First-principles data

crystal & symmetry & case & method & result & observed \\
\hline
CZGeS & #1 & - & GGA-PBEsol & theoretical E_gap 0.33 eV & Cu2ZnGeS4 (phase not stated): band gap 2.15 eV \\
HfPbSiO5 & #15 & +0.75% biaxial strain in the (100) plane & MACE-MPA-0 (machine-learned potential) & strain energy per atom 1.407 meV per atom; average in-plane stress (tensile positive) 2.102 GPa & - \\